{"compound": "hydroxylated (101) face of α-cristobalite (SiO2) bearing 4.9 Q³ silanols per nm²", "system": "etch step (*NH)SiF2(CH3) + HF(g) + NH3(g) → *NH2 + NH3(g) + SiF3(CH3)(g) (HF breaking the last Si-N back bond, with NH3 as the proton's relay), lateral cell size: 1.63 nm²", "method": "rev-vdW-DF2//r2SCAN+rVV10", "remark": "r2SCAN+rVV10 missed its lab check on barriers; a better way to the gas may need less; a lower path may exist; a proton is already shared or passed in the adsorbed state", "overall barrier (largest rise from any state to a later one, desorption included) [eV]": 1.28}
{"compound": "bare GaAs(110)", "system": "reaction H2 → H* + H* (dissociative adsorption), 1.35 nm² cell", "method": "r2SCAN+rVV10", "remark": "not checked against measurements", "adsorption energy before reaction (negative if bound) [eV]": -0.08, "reaction energy (from the separated reactants to the product) [eV]": 0.38, "reaction energy (from the separated reactants to the product, at the best site found) [eV]": -0.17}
{"compound": "Hf", "space_group": "P63/mmc", "system": "Ir migration by the vacancy mechanism, on Hf's site, paired with a vacancy of Hf", "method": "DFT-r2SCAN", "magnetic moment of Ir (in the lowest state) [μB]": 0, "relaxation volume (in the lowest state) [Å³]": -16.3, "shortest Ir-Hf distance (in the lowest state) [Å]": 2.65}
{"compound": "anosovite-type tantalum(V) nitride", "system": "Ir_Ta defect, occupying 8f with 6 N neighbours averaging 2.09 Å, pure elements as chemical-potential references", "method": "DFT-HSE06", "remark": "a hybrid suits this metal reservoir poorly; not checked against measurements", "formation energy with Fermi level in mid gap [eV]": 6.94, "most stable charge with Fermi level in mid gap [e]": -1, "formation energy with Fermi level at valence band top (charge +5) [eV]": 3.22, "formation energy with Fermi level at valence band top (charge +4) [eV]": 3.71, "formation energy with Fermi level at valence band top (charge +3) [eV]": 4.35, "formation energy with Fermi level at valence band top (charge +2) [eV]": 5.14}
{"compound": "Si–N bond cleavage in Si(CH3)2(NH2)-NHSiH3 (a cluster model of SiCN) by H2F3⁻ in aqueous solution", "system": "extra explicit waters: 3, etchant: 1 M, mechanism: associative", "method": "ωB97M-V/SMD//B3LYP-D4", "remark": "this method missed its lab check; probably overstates the barrier, as another protonated group would leave first; ωB97M-V's Si-N barriers are far below those from measured etch rates", "gas-phase electronic part of the Gibbs energy barrier at 25 °C [kJ/mol]": 72.0, "continuum solvation part of the Gibbs energy barrier at 25 °C [kJ/mol]": -39.8, "zero-point part of the Gibbs energy barrier at 25 °C [kJ/mol]": 7.5, "thermal enthalpy part of the Gibbs energy barrier at 25 °C [kJ/mol]": -2.9, "entropic (-TΔS) part of the Gibbs energy barrier at 25 °C [kJ/mol]": 6.3}
{"compound": "NbC", "space_group": "Fm-3m", "system": "dissolved Pt, rich limits set by the pure elements or spontaneous vacancies, ignoring other compounds", "method": "DFT-r2SCAN", "remark": "this method missed its lab check; this route is in doubt", "equilibrium activation energy of diffusion by Nb vacancies, from its most stable site (Nb-rich) [eV]": 7.23, "equilibrium activation energy of diffusion by C vacancies, from its most stable site (Nb-rich) [eV]": 3.15, "equilibrium activation energy of diffusion by Nb vacancies, from its most stable site (C-rich) [eV]": 7.04, "equilibrium activation energy of diffusion by C vacancies, from its most stable site (C-rich) [eV]": 3.21}
{"compound": "amorphous 3:1:1 indium-gallium-zinc oxide", "system": "O atom (neighbours In at 2.20 Å (which has 6 O), In at 2.25 Å (6 O), In at 2.34 Å (6 O), In at 2.44 Å (4 O); 3.35 Å from the defect) at an O vacancy holding one H (charge -1; as H on metal; the missing O was bonded to 4 In; nearest metals In at 2.2 Å, In at 2.3 Å, In at 2.5 Å, In at 2.6 Å and Ga at 3.5 Å)", "method": "LAK ΔSCF on r2SCAN geometries", "remark": "not checked against measurements; a learned potential made the glass; it may ionize in a larger cell; metals trap two of the electrons, and in HSE06 such forms are almost never as stable as charge +1; without the cell's charged background, about 0.2 eV higher per unit of positive charge", "core-level O 1s binding-energy shift (relative to its element's mean in the defect-free film) [eV]": -1.12}
{"compound": "wet-etch reaction in which aqueous NH2O⁻ breaks the Ge-Ge bond of germanium modeled as a Ge(GeH3)3-GeH3 cluster", "system": "adduct-free direct pathway, 1 M etchant, 3 added explicit waters", "method": "LC-ωPBE-D3(BJ)/SMD//B3LYP-D4", "remark": "this method missed its lab check; ωB97M-V's barriers for Ge and SiGe are far above those from measured etch rates", "Gibbs energy barrier at 25 °C (largest rise from the reactants or any minimum reached first) [kJ/mol]": 142.2, "log10 of the Eyring rate per bond in s⁻¹ (25 °C, 1 mol/L of etchant)": -12.1}
{"compound": "short-circuited ZrB2(0001)/HfO2(001)/ZrB2(0001) capacitor with a polar Pca2_1 film and Zr-terminated electrodes", "system": "sharp-interface monodomain model, 8 cation planes, ZrB2 (AlB2 prototype) strained to the film's in-plane cell, cubic fluorite reference for P", "method": "r2SCAN+rVV10", "remark": "not checked against measurements", "out-of-plane zero-field polarization of the structure in the film's middle (counted from cubic fluorite) [μC/cm²]": 50.1, "electric displacement field in the film's middle [μC/cm²]": 48.5, "out-of-plane strain in the film's middle (relative to the bulk at the same in-plane lattice) [%]": 0.1, "mean out-of-plane polar cation-anion offset in the bulk [Å]": 0.29}
{"compound": "amorphous In-Zn oxide (In:Zn = 1:5)", "system": "O atom (bonded to 1 In and 3 Zn at 1.94 to 2.06 Å), defect-free, quenched sample 4", "method": "LAK on r2SCAN geometries", "remark": "such values missed their lab check; a learned potential made the glass", "quadrupole coupling C_Q of ¹⁷O [MHz]": 1.37}
{"compound": "gaseous MoCpMe", "system": "name: (cyclopentadienyl)(methyl)molybdenum", "method": "binary-encounter-Bethe (BEB) theory on G0W0 levels//ωB97X-D3(BJ)", "remark": "not checked against measurements", "total electron-impact ionization cross section at 50 eV [Å²]": 22.6, "total electron-impact ionization cross section at 70 eV [Å²]": 23.2, "total electron-impact ionization cross section at 100 eV [Å²]": 22.2, "total electron-impact ionization cross section at 200 eV [Å²]": 17.2, "total electron-impact ionization cross section at 500 eV [Å²]": 9.94, "total electron-impact ionization cross section at 1000 eV [Å²]": 5.99}
{"compound": "monoclinic zirconia", "system": "(Cl_O + N_O) complex, charge -1, spin 1/2, on the O site with 4 Zr at a mean 2.21 Å and the O site with 3 Zr at a mean 2.09 Å, about C1 symmetry, nucleus: Zr with 6 O at 2.10 to 2.28 Å and 1 Cl at 2.42 Å, with the most spin", "method": "DD-PBE0 on HSE06 geometries", "remark": "not checked against measurements", "quadrupole coupling eQVzz/h of ⁹¹Zr [MHz]": -23.6}